Relaxed structures from a DFT study of Si on C's site near the interface of nitrided SiO2 on the polar faces of 4H-SiC

They can include metastable forms and reference structures, such as a clean host or a free molecule. Learned potentials proposed many of the starting structures, and made any amorphous part.

A periodic cell (C82H3N13O62Si123), relaxed in r2SCAN:
283
Lattice="11.0972 0 0 -0.4268 11.089 0 -0.4669 -0.38 26.8402" pbc="T T T"
C 7.982 0.711 0.529
C 2.021 2.055 0.691
C 10.142 2.924 0.744
C 6.336 6.521 0.713
C 3.282 7.288 0.684
C 0.204 7.948 0.673
C 1.202 5.059 0.849
N 8.378 8.817 0.826
N 5.001 1.377 0.912
N 7.085 3.607 0.923
N 4.159 4.277 0.913
N 5.403 9.57 0.855
N 2.449 10.249 0.933
N 10.548 10.973 0.876
N 9.248 5.827 0.96
Si 7.103 10.021 1.231
Si 1.575 0.324 1.345
Si 9.733 1.135 1.285
Si 6.676 1.907 1.334
Si 3.745 2.586 1.338
Si 8.054 7.106 1.328
Si 5.025 7.855 1.266
Si 1.991 8.55 1.323
Si 10.046 9.297 1.27
Si 0.761 3.327 1.402
Si 8.788 4.12 1.353
Si 5.809 4.77 1.361
Si 2.929 5.512 1.407
Si 4.137 10.759 1.353
Si -0.168 6.25 1.451
C 1.577 0.378 3.236
C 9.688 1.133 3.193
C 6.708 1.867 3.232
C 3.705 2.591 3.238
C 8.856 4.061 3.206
C 5.809 4.822 3.21
C 7.987 7.106 3.184
C 4.992 7.775 3.191
C 1.989 8.496 3.222
C 10.126 9.245 3.189
C 7.13 10.041 3.167
C 4.141 10.735 3.243
C 0.744 3.328 3.272
C 2.869 5.561 3.277
C -0.133 6.286 3.308
Si 7.552 5.339 3.642
Si 6.701 8.312 3.839
Si 8.84 10.489 3.831
Si 6.276 0.151 3.868
Si 3.283 0.87 3.881
Si 0.301 1.602 3.873
Si 8.414 2.352 3.867
Si 5.414 3.096 3.878
Si 2.449 3.825 3.9
Si 10.545 4.551 3.902
Si 4.569 6.06 3.886
Si 1.579 6.785 3.899
Si 9.682 7.549 3.885
Si 3.708 9.007 3.858
Si 0.721 9.742 3.863
C 8.845 10.465 5.747
C 6.267 0.167 5.775
C 3.278 0.859 5.78
C 0.308 1.599 5.773
C 8.438 2.282 5.773
C 5.381 3.053 5.778
C 2.461 3.825 5.79
C 10.618 4.544 5.792
Si 7.551 5.331 5.8
C 4.5 6.081 5.784
C 1.557 6.798 5.793
C 9.726 7.588 5.782
C 6.672 8.361 5.76
C 3.707 9.007 5.769
C 0.741 9.748 5.766
Si 1.586 0.366 6.397
Si 9.707 1.073 6.393
Si 6.705 1.874 6.411
Si 3.706 2.569 6.41
Si 0.773 3.317 6.408
Si 2.827 5.571 6.413
Si -0.144 6.304 6.407
Si 4.989 7.789 6.412
Si 2.005 8.515 6.417
Si 10.147 9.28 6.409
Si 7.118 10.046 6.402
Si 4.139 10.732 6.407
Si 9.005 3.916 6.489
Si 5.611 4.762 6.513
Si 8.028 7.295 6.51
C 1.586 0.364 8.284
C 9.697 1.1 8.284
C 6.706 1.871 8.307
C 3.726 2.6 8.298
C 0.741 3.33 8.299
C 8.857 4.062 8.347
C 2.863 5.561 8.301
C -0.141 6.309 8.289
C 4.99 7.781 8.31
C 2.004 8.512 8.321
C 10.123 9.267 8.314
C 7.128 10.01 8.308
C 4.14 10.73 8.31
C 5.801 4.813 8.381
C 7.988 7.094 8.383
Si -0.11 -0.106 8.948
Si 7.988 0.639 8.944
Si 4.996 1.369 8.945
Si 2.035 2.074 8.903
Si 10.113 2.819 8.915
Si 1.153 5.094 8.901
Si 9.268 5.81 8.949
Si 7.127 3.593 8.951
Si 4.111 4.32 8.995
Si 6.264 6.556 8.96
Si 3.283 7.279 8.96
Si 0.29 8.023 8.957
Si 8.419 8.806 8.986
Si 5.421 9.501 8.95
Si 2.431 10.235 8.958
C 7.99 0.642 10.846
C 4.993 1.37 10.845
C 2.045 2.067 10.766
C 10.097 2.826 10.756
C 7.136 3.602 10.848
C 1.158 5.107 10.766
C -0.105 -0.096 10.857
C 4.129 4.326 10.893
C 9.269 5.805 10.852
C 6.272 6.55 10.857
C 3.278 7.271 10.873
C 0.278 8.02 10.871
C 8.418 8.799 10.871
C 5.415 9.488 10.856
C 2.425 10.231 10.874
Si 0.738 3.334 11.181
Si 1.592 0.395 11.519
Si 9.713 1.141 11.464
Si 6.7 1.878 11.459
Si 3.701 2.598 11.488
Si 8.867 4.065 11.458
Si 5.86 4.826 11.496
Si 2.836 5.544 11.513
Si -0.124 6.279 11.506
Si 7.988 7.056 11.455
Si 4.984 7.756 11.507
Si 1.984 8.498 11.5
Si 10.123 9.287 11.501
Si 7.118 10.01 11.478
Si 4.141 10.729 11.475
C 0.741 3.333 12.905
C 6.684 1.887 13.329
C 7.997 7.063 13.321
C 9.727 1.171 13.362
C 3.689 2.611 13.397
C 8.902 4.053 13.379
C 5.903 4.836 13.412
C 4.967 7.728 13.431
C 1.967 8.49 13.387
C 10.115 9.316 13.409
C 7.108 10.015 13.365
C 4.137 10.716 13.368
C 1.593 0.419 13.513
C 2.823 5.509 13.451
C -0.128 6.257 13.463
Si 0.361 1.841 13.925
Si 8.407 2.361 13.948
Si 2.216 3.74 13.92
Si -0.373 4.386 13.926
Si 7.662 5.335 13.944
Si 3.683 8.988 13.946
Si 6.254 0.164 13.967
Si 3.334 0.889 14.03
Si 5.423 3.131 14.009
Si 9.676 7.587 13.976
Si 6.697 8.268 13.991
Si 8.804 10.556 13.97
Si 4.551 5.969 14.073
Si 1.567 6.74 14.102
Si 0.719 9.748 14.092
C 0.736 3.303 15.225
H 6.707 8.259 15.473
O 8.387 2.194 15.588
O 7.951 5.458 15.56
O 3.488 8.951 15.571
O 8.552 10.739 15.606
N 6.299 0.412 15.712
O 3.638 0.968 15.656
O 4.552 5.688 15.716
N 9.505 7.781 15.689
N 5.376 3.107 15.77
N 0.737 9.437 15.841
N 1.636 6.807 15.881
Si 7.921 0.756 16.215
Si 5.057 1.468 16.314
H 0.718 3.276 16.314
Si 2.136 8.449 16.315
Si 8.988 6.325 16.45
Si 5.012 4.5 16.748
O 10.361 5.451 16.716
Si -0.622 8.781 16.718
Si 0.615 6.264 17.192
O 6.127 5.171 17.729
O 0.032 7.691 17.744
O 7.914 0.871 17.794
O 3.911 3.937 17.843
O 8.229 6.775 17.774
O 2.596 8.438 17.842
O 9.749 9.692 17.842
O 4.907 1.522 17.931
Si 6.878 6.348 18.538
O 1.171 5.66 18.612
O 5.959 7.675 18.701
O 0.299 0.644 18.825
Si 4 2.6 18.769
O 2.521 1.998 18.998
Si 10.016 10.475 19.225
Si 7.627 0.389 19.299
O 6.041 10.337 19.349
Si 2.477 8.858 19.382
O 2.092 10.429 19.41
Si 1.728 0.743 19.589
O 9.018 -0.219 19.81
Si 5.544 8.832 19.758
O 7.436 5.804 19.947
Si 0.689 6.376 20.028
O 3.956 8.772 20.016
O 10.147 6.216 20.112
O 1.439 7.835 20.108
O 7.41 1.742 20.153
O 4.648 2.831 20.221
O -0.373 9.799 20.557
Si 8.812 5.524 20.755
O 8.935 3.897 20.88
O 1.397 0.866 21.185
O 6.237 8.43 21.155
Si 7.929 2.711 21.356
O 1.194 5.638 21.384
Si 5.138 2.618 21.743
Si 0.206 10.659 21.831
O 6.559 3.378 21.931
O 5.435 1.069 22.14
O 8.588 6.16 22.214
O 7.582 10.43 22.153
O 8.675 1.829 22.497
Si 6.605 9.203 22.509
O 3.982 3.116 22.741
O 10.521 0.005 22.784
O 1.269 9.889 22.784
Si 8.97 0.316 22.999
Si 1.29 5.776 22.987
O 5.305 9.805 23.248
O 2.34 6.92 23.429
Si 5.276 0.236 23.52
O 1.827 4.37 23.548
Si 7.734 6.618 23.484
O 7.349 8.175 23.466
O 6.396 5.717 23.626
O -0.103 6.13 23.716
O 3.715 0.222 23.852
Si 3.184 3.658 24.026
Si 2.037 10.349 24.143
O 8.612 0 24.564
O 4.585 7.322 24.655
O 6.133 0.874 24.761
O 4.203 4.682 24.756
Si 5.293 5.869 24.787
O 8.631 6.52 24.806
Si 2.989 7.521 24.773
O 2.573 9.055 24.924
O 1.505 0.12 25.109
O 2.657 2.523 25.051
Si 10.126 6.043 25.08
O -0.042 2.149 25.152
O 8.272 2.366 25.312
O 9.992 4.456 25.426
Si 7.594 0.869 25.496
Si 1.426 1.644 25.654
Si 9.748 2.894 25.772
O 2.536 6.697 26.105
O -0.283 7.137 26.104
O 6.132 5.88 26.162
H 0.778 4.686 26.599

A periodic cell (C82H3N13O62Si123, charge +1, net moment 1 μB), relaxed in r2SCAN:
283
Lattice="11.0972 0 0 -0.4268 11.089 0 -0.4669 -0.38 26.8402" pbc="T T T"
C 7.984 0.71 0.524
C 2.023 2.054 0.687
C 10.146 2.922 0.736
C 6.342 6.517 0.708
C 3.284 7.286 0.677
C 0.207 7.948 0.666
C 1.207 5.058 0.846
N 8.38 8.814 0.825
N 5.003 1.375 0.91
N 7.088 3.603 0.92
N 4.165 4.276 0.917
N 5.406 9.569 0.853
N 2.451 10.248 0.932
N 10.549 10.972 0.873
N 9.252 5.824 0.958
Si 7.105 10.02 1.22
Si 1.578 0.325 1.335
Si 9.734 1.134 1.271
Si 6.678 1.902 1.323
Si 3.746 2.583 1.329
Si 8.793 4.116 1.334
Si 8.059 7.104 1.316
Si 5.028 7.853 1.252
Si 1.993 8.55 1.315
Si 10.05 9.297 1.26
Si 4.138 10.756 1.345
Si 0.764 3.325 1.391
Si 5.815 4.768 1.351
Si 2.934 5.512 1.399
Si -0.163 6.249 1.44
C 1.578 0.378 3.232
C 9.689 1.132 3.188
C 6.708 1.863 3.229
C 3.706 2.588 3.236
C 8.861 4.056 3.196
C 5.816 4.816 3.212
C 7.994 7.102 3.182
C 4.997 7.771 3.186
C 1.992 8.495 3.219
C 10.129 9.246 3.185
C 7.132 10.037 3.163
C 4.142 10.732 3.239
C 0.746 3.328 3.269
C 2.875 5.56 3.276
C -0.128 6.286 3.304
Si 7.564 5.333 3.619
Si 8.413 2.349 3.85
Si 6.704 8.308 3.828
Si 8.841 10.488 3.822
Si 6.276 0.144 3.861
Si 3.284 0.866 3.875
Si 0.302 1.601 3.864
Si 5.413 3.089 3.871
Si 2.451 3.825 3.891
Si 10.547 4.553 3.883
Si 4.577 6.058 3.876
Si 1.586 6.786 3.891
Si 9.689 7.552 3.877
Si 3.711 9.004 3.851
Si 0.724 9.742 3.856
C 8.843 10.472 5.742
C 6.268 0.153 5.771
C 3.277 0.854 5.777
C 0.304 1.602 5.768
C 8.421 2.299 5.765
C 5.372 3.04 5.775
C 2.452 3.827 5.786
C 10.587 4.558 5.783
Si 7.537 5.348 5.785
C 4.531 6.07 5.781
C 1.572 6.795 5.789
C 9.736 7.596 5.779
C 6.682 8.341 5.756
C 3.714 8.999 5.766
C 0.745 9.749 5.762
Si 1.587 0.364 6.397
Si 9.712 1.072 6.395
Si 6.694 1.858 6.417
Si 3.695 2.558 6.412
Si 0.768 3.312 6.409
Si 2.837 5.564 6.417
Si -0.132 6.315 6.411
Si 4.996 7.785 6.417
Si 2.011 8.515 6.418
Si 10.156 9.289 6.411
Si 7.124 10.039 6.405
Si 4.138 10.724 6.408
Si 9.025 3.883 6.507
Si 5.608 4.723 6.534
Si 8.056 7.301 6.527
C 1.582 0.367 8.281
C 9.69 1.106 8.279
C 6.701 1.869 8.307
C 3.721 2.601 8.297
C 0.734 3.337 8.293
C 8.837 4.079 8.334
C 2.866 5.562 8.3
C -0.14 6.314 8.288
C 4.991 7.78 8.309
C 2.004 8.513 8.319
C 10.122 9.272 8.312
C 7.127 10.009 8.306
C 4.138 10.729 8.308
C 5.8 4.811 8.385
C 7.99 7.097 8.387
Si 7.982 0.638 8.949
Si 2.032 2.073 8.906
Si 10.115 2.817 8.913
Si 1.155 5.1 8.905
Si -0.11 -0.103 8.953
Si 4.99 1.366 8.95
Si 7.114 3.586 8.965
Si 4.105 4.319 9.004
Si 9.273 5.824 8.96
Si 6.262 6.559 8.967
Si 3.283 7.282 8.965
Si 0.292 8.03 8.963
Si 8.419 8.812 8.995
Si 5.419 9.501 8.955
Si 2.429 10.237 8.962
C 10.088 2.837 10.749
C 7.984 0.643 10.844
C 4.988 1.373 10.844
C 2.04 2.072 10.764
C 1.157 5.112 10.764
C -0.11 -0.09 10.855
C 7.134 3.603 10.851
C 4.127 4.329 10.894
C 9.268 5.808 10.854
C 6.27 6.552 10.857
C 3.276 7.274 10.872
C 0.275 8.024 10.871
C 8.416 8.803 10.872
C 5.412 9.491 10.855
C 2.421 10.235 10.873
Si 0.736 3.342 11.18
Si 1.588 0.398 11.525
Si 9.706 1.143 11.467
Si 6.694 1.879 11.465
Si 3.697 2.6 11.493
Si 8.861 4.072 11.467
Si 5.856 4.829 11.504
Si 2.834 5.549 11.519
Si -0.125 6.284 11.514
Si 7.985 7.06 11.462
Si 4.981 7.759 11.513
Si 1.982 8.502 11.504
Si 10.12 9.291 11.508
Si 7.113 10.012 11.484
Si 4.137 10.731 11.48
C 0.73 3.336 12.902
C 6.679 1.89 13.329
C 7.994 7.066 13.322
C 9.721 1.176 13.358
C 3.683 2.614 13.395
C 8.897 4.057 13.38
C 5.899 4.838 13.413
C 2.818 5.512 13.45
C 4.964 7.73 13.431
C 1.964 8.493 13.386
C 10.112 9.321 13.409
C 7.104 10.018 13.365
C 4.133 10.719 13.368
C 1.589 0.422 13.511
C -0.131 6.26 13.463
Si 0.355 1.843 13.925
Si 2.211 3.743 13.919
Si -0.378 4.391 13.931
Si 7.657 5.339 13.95
Si 3.679 8.991 13.949
Si 6.249 0.167 13.973
Si 3.331 0.892 14.033
Si 8.401 2.364 13.952
Si 5.418 3.134 14.015
Si 9.673 7.591 13.982
Si 6.693 8.271 13.996
Si 8.8 10.559 13.973
Si 4.547 5.971 14.079
Si 1.564 6.744 14.107
Si 0.717 9.75 14.097
C 0.732 3.305 15.221
H 6.702 8.262 15.476
O 8.384 2.197 15.588
O 7.949 5.462 15.561
O 3.485 8.955 15.571
O 8.55 10.745 15.605
N 6.296 0.416 15.712
O 3.635 0.971 15.655
O 4.547 5.688 15.715
N 9.5 7.787 15.69
N 5.372 3.11 15.771
N 0.736 9.438 15.84
N 1.635 6.809 15.879
Si 7.918 0.76 16.221
Si 5.053 1.471 16.32
H 0.717 3.279 16.31
Si 2.136 8.45 16.321
Si 8.987 6.329 16.455
O 10.362 5.454 16.706
Si -0.625 8.786 16.721
Si 5.009 4.504 16.755
Si 0.614 6.265 17.193
O 6.127 5.176 17.726
O 0.031 7.693 17.741
O 7.912 0.873 17.797
O 3.908 3.939 17.844
O 8.228 6.778 17.777
O 2.599 8.431 17.843
O 9.749 9.699 17.841
O 4.904 1.525 17.933
Si 6.876 6.351 18.543
O 1.171 5.659 18.61
O 5.957 7.676 18.702
O 0.295 0.649 18.832
Si 3.997 2.603 18.774
O 2.52 1.999 18.999
Si 10.014 10.478 19.229
Si 7.624 0.389 19.304
O 6.036 10.339 19.349
Si 2.476 8.858 19.384
O 2.087 10.427 19.398
Si 1.728 0.743 19.59
O 9.014 -0.224 19.812
Si 5.541 8.834 19.759
O 7.438 5.803 19.948
Si 0.691 6.374 20.029
O 3.953 8.774 20.02
O 10.15 6.213 20.112
O 1.438 7.834 20.107
O 7.41 1.741 20.157
O 4.648 2.835 20.223
O -0.374 9.797 20.558
Si 8.815 5.523 20.754
O 8.937 3.896 20.882
O 1.407 0.859 21.188
O 6.237 8.431 21.156
Si 7.931 2.711 21.358
O 1.202 5.634 21.382
Si 5.14 2.619 21.743
Si 0.21 10.654 21.83
O 6.562 3.377 21.936
O 5.432 1.068 22.139
O 8.591 6.16 22.214
O 7.583 10.431 22.156
O 8.679 1.831 22.5
Si 6.606 9.203 22.509
O 3.985 3.118 22.743
O 10.527 0.005 22.786
O 1.269 9.881 22.787
Si 8.976 0.316 22.995
Si 1.299 5.775 22.983
O 5.306 9.804 23.252
O 2.356 6.914 23.427
Si 5.274 0.235 23.517
Si 7.736 6.62 23.48
O 7.348 8.175 23.469
O 1.827 4.369 23.555
O 6.396 5.718 23.626
O -0.093 6.137 23.713
O 3.714 0.219 23.858
Si 3.187 3.659 24.025
Si 2.038 10.343 24.142
O 8.62 0.005 24.565
O 4.591 7.322 24.683
O 6.131 0.874 24.761
O 4.204 4.681 24.764
Si 5.297 5.865 24.787
O 8.632 6.518 24.805
Si 2.993 7.519 24.772
O 2.572 9.05 24.93
O 1.508 0.114 25.115
O -0.039 2.147 25.148
O 2.663 2.524 25.056
Si 10.13 6.046 25.068
O 8.27 2.372 25.314
O 10.001 4.459 25.428
Si 7.595 0.872 25.482
Si 1.43 1.641 25.644
Si 9.751 2.896 25.758
O 2.528 6.692 26.104
O -0.282 7.136 26.103
O 6.143 5.862 26.163
H 0.784 4.687 26.595

A periodic cell (C82H3N13O62Si123, charge +2), relaxed in HSE06:
283
Lattice="11.0972 0 0 -0.4268 11.089 0 -0.4669 -0.38 26.8402" pbc="T T T"
C 7.994 0.701 0.536
C 2.036 2.05 0.701
C 6.347 6.511 0.72
C 3.292 7.284 0.684
C 0.21 7.938 0.669
C 10.157 2.913 0.752
N 5.011 1.368 0.935
N 7.098 3.595 0.947
C 1.217 5.053 0.866
N 8.386 8.805 0.854
N 5.412 9.562 0.879
N 10.556 10.964 0.894
N 4.181 4.271 0.953
N 9.257 5.816 0.987
N 2.458 10.241 0.954
Si 7.111 10.014 1.234
Si 1.586 0.319 1.343
Si 9.741 1.124 1.278
Si 6.686 1.891 1.333
Si 3.756 2.576 1.346
Si 8.804 4.105 1.337
Si 8.065 7.096 1.329
Si 5.033 7.848 1.268
Si 1.998 8.543 1.325
Si 10.058 9.288 1.273
Si 0.776 3.318 1.399
Si 5.829 4.762 1.368
Si 2.946 5.512 1.413
Si 4.144 10.749 1.362
Si -0.155 6.243 1.451
C 1.583 0.374 3.242
C 9.694 1.124 3.199
C 6.713 1.854 3.243
C 8.874 4.041 3.203
C 5.833 4.808 3.244
C 8.001 7.091 3.207
C 5.003 7.765 3.2
C 1.997 8.49 3.23
C 10.135 9.24 3.197
C 7.137 10.029 3.178
C 3.712 2.583 3.252
C 0.753 3.323 3.281
C 2.886 5.557 3.292
C -0.12 6.283 3.319
C 4.146 10.726 3.255
Si 7.593 5.314 3.611
Si 8.417 2.337 3.843
Si 6.708 8.301 3.836
Si 8.846 10.481 3.825
Si 6.279 0.134 3.869
Si 3.287 0.86 3.883
Si 0.307 1.595 3.865
Si 5.418 3.078 3.88
Si 2.458 3.822 3.895
Si 10.556 4.548 3.875
Si 4.59 6.055 3.885
Si 1.595 6.783 3.899
Si 9.699 7.55 3.885
Si 3.715 8.997 3.86
Si 0.731 9.738 3.862
C 8.84 10.472 5.744
C 6.268 0.143 5.778
C 3.275 0.848 5.783
C 0.3 1.603 5.771
C 8.403 2.312 5.762
C 5.365 3.028 5.783
C 2.447 3.829 5.789
C 10.556 4.574 5.779
Si 7.503 5.378 5.792
C 4.56 6.061 5.789
C 1.581 6.791 5.796
C 9.742 7.602 5.785
C 6.688 8.327 5.764
C 3.717 8.991 5.773
C 0.747 9.747 5.767
Si 1.588 0.359 6.401
Si 9.718 1.061 6.398
Si 6.681 1.844 6.428
Si 3.685 2.547 6.42
Si 0.772 3.303 6.413
Si 2.845 5.56 6.426
Si -0.126 6.325 6.42
Si 5 7.783 6.429
Si 2.014 8.514 6.426
Si 10.162 9.295 6.419
Si 7.125 10.034 6.415
Si 4.136 10.717 6.415
Si 9.075 3.819 6.527
Si 5.596 4.687 6.567
Si 8.077 7.316 6.553
C 1.576 0.37 8.28
C 9.68 1.111 8.272
C 6.693 1.869 8.309
C 3.714 2.604 8.297
C 0.725 3.345 8.287
C 8.799 4.111 8.304
C 2.865 5.564 8.301
C -0.144 6.32 8.288
C 4.988 7.781 8.313
C 2.001 8.516 8.321
C 10.117 9.277 8.313
C 7.122 10.01 8.308
C 4.132 10.729 8.31
C 5.79 4.811 8.399
C 7.986 7.105 8.398
Si 2.029 2.071 8.906
Si 10.119 2.811 8.903
Si 1.152 5.111 8.906
Si -0.113 -0.101 8.957
Si 7.971 0.638 8.953
Si 4.979 1.364 8.955
Si 7.093 3.582 8.976
Si 4.093 4.319 9.017
Si 9.271 5.844 8.968
Si 6.255 6.564 8.976
Si 3.279 7.286 8.971
Si 0.29 8.037 8.968
Si 8.415 8.823 9.005
Si 5.412 9.503 8.96
Si 2.424 10.239 8.966
C 10.071 2.851 10.731
C -0.119 -0.081 10.849
C 7.975 0.648 10.838
C 4.979 1.377 10.84
C 2.031 2.077 10.756
C 7.127 3.608 10.848
C 1.152 5.123 10.757
C 9.261 5.814 10.849
C 4.118 4.333 10.896
C 6.263 6.556 10.857
C 3.269 7.278 10.869
C 0.266 8.03 10.867
C 8.408 8.81 10.872
C 5.404 9.494 10.853
C 2.411 10.24 10.869
Si 0.731 3.352 11.16
Si 1.579 0.404 11.526
Si 9.693 1.148 11.46
Si 6.684 1.882 11.463
Si 3.688 2.605 11.493
Si 8.85 4.082 11.467
Si 5.848 4.834 11.507
Si 2.827 5.556 11.521
Si -0.131 6.291 11.515
Si 7.977 7.067 11.46
Si 4.973 7.763 11.515
Si 1.974 8.506 11.502
Si 10.112 9.297 11.507
Si 7.103 10.017 11.483
Si 4.128 10.735 11.478
C 0.712 3.34 12.879
C 9.712 1.183 13.343
C 6.668 1.897 13.32
C 7.986 7.073 13.312
C 3.67 2.62 13.385
C 8.889 4.061 13.367
C 5.892 4.843 13.406
C 2.807 5.514 13.441
C 4.954 7.732 13.425
C 1.954 8.496 13.375
C 10.102 9.328 13.4
C 7.092 10.024 13.355
C 4.123 10.723 13.358
C 1.579 0.428 13.498
C -0.14 6.264 13.452
Si 0.344 1.849 13.905
Si 8.389 2.368 13.942
Si 2.196 3.747 13.898
Si -0.388 4.396 13.917
Si 7.652 5.346 13.942
Si 3.669 8.994 13.941
Si 6.239 0.174 13.966
Si 3.322 0.897 14.023
Si 5.406 3.139 14.011
Si 9.665 7.597 13.976
Si 6.685 8.277 13.987
Si 8.787 10.565 13.963
Si 4.537 5.972 14.076
Si 1.554 6.748 14.102
Si 0.709 9.752 14.087
C 0.72 3.307 15.188
O 7.958 5.468 15.543
H 6.697 8.271 15.465
O 3.629 0.978 15.637
O 8.376 2.201 15.572
O 3.472 8.956 15.556
O 8.536 10.756 15.586
N 6.287 0.427 15.696
O 4.536 5.68 15.705
N 9.494 7.793 15.678
N 5.36 3.115 15.76
N 0.729 9.437 15.82
N 1.628 6.812 15.865
Si 7.907 0.768 16.209
Si 5.043 1.478 16.308
H 0.709 3.278 16.275
Si 2.123 8.452 16.306
Si 8.99 6.332 16.444
O 10.365 5.458 16.68
Si -0.625 8.789 16.709
Si 5.006 4.506 16.754
Si 0.61 6.268 17.183
O 6.128 5.184 17.709
O 0.026 7.692 17.721
O 7.899 0.877 17.781
O 3.918 3.94 17.848
O 8.228 6.774 17.762
O 2.582 8.444 17.825
O 9.773 9.712 17.828
O 4.895 1.528 17.916
Si 6.882 6.348 18.538
O 1.162 5.662 18.598
O 5.967 7.671 18.704
O 0.292 0.662 18.833
Si 3.995 2.598 18.771
O 2.518 1.997 18.984
Si 10.02 10.486 19.222
Si 7.621 0.38 19.285
O 6.035 10.333 19.327
Si 2.469 8.861 19.368
O 2.078 10.427 19.393
Si 1.727 0.746 19.584
Si 5.538 8.834 19.748
O 9.008 -0.239 19.782
O 7.451 5.796 19.935
Si 0.692 6.374 20.023
O 3.949 8.772 19.989
O 7.412 1.724 20.149
O 10.156 6.2 20.116
O 1.433 7.835 20.087
O 4.639 2.809 20.225
O -0.373 9.819 20.559
Si 8.821 5.503 20.746
O 8.939 3.878 20.86
O 1.417 0.87 21.181
O 6.217 8.448 21.154
Si 7.931 2.699 21.341
O 1.209 5.652 21.383
Si 5.146 2.61 21.74
Si 0.216 10.674 21.827
O 6.564 3.371 21.913
O 5.441 1.067 22.16
O 8.593 6.117 22.215
O 7.615 10.413 22.155
O 8.666 1.826 22.497
Si 6.622 9.2 22.503
O 10.539 0.032 22.785
O 4.004 3.116 22.75
O 1.271 9.905 22.792
Si 8.985 0.318 22.988
Si 1.311 5.768 22.982
O 5.344 9.81 23.274
O 2.364 6.901 23.446
O 7.363 8.154 23.443
Si 5.291 0.231 23.532
O 1.844 4.36 23.536
Si 7.746 6.603 23.474
O 6.406 5.71 23.653
O -0.073 6.119 23.733
O 3.735 0.201 23.881
Si 3.2 3.659 24.021
Si 2.045 10.343 24.146
O 8.628 0.011 24.561
O 4.593 7.318 24.706
O 6.14 0.874 24.783
O 4.205 4.683 24.772
Si 5.3 5.863 24.8
O 8.647 6.515 24.8
Si 2.996 7.516 24.783
O 2.558 9.041 24.933
O 1.529 0.119 25.131
O 2.672 2.536 25.067
Si 10.138 6.041 25.074
O -0.022 2.156 25.171
O 8.286 2.368 25.339
Si 7.608 0.869 25.482
O 10.005 4.462 25.465
Si 1.449 1.646 25.648
Si 9.765 2.895 25.77
O 2.541 6.705 26.13
O -0.288 7.125 26.128
O 6.127 5.854 26.19
H 0.789 4.684 26.617
